Calculated properties

| crystal | space group | system | method | remark | mean distance to the nearest neighbour [Å] | distance between the film's outermost nuclei [Å] | shortest distance between two atoms [Å] |
|---|---|---|---|---|---|---|---|
| NbIr$_4$Al$_5$ | #123 | (101) face, 8.7-Å-thick slab | r²SCAN | - | 2.513 | 7.926 | 2.444 |
| Sn$_2$Ge$_3$SeTe$_4$ | #160 | (11-20) face, 6.5-Å-thick slab | HSE | doubtful: the cell's symmetry or starting geometry may have kept it from a lower structure | 2.693 | 4.209 | 2.525 |